First-principles data

1. ScInAl2As4 in P3m1: DFT-PBEsol CBM effective mass 0.90 m₀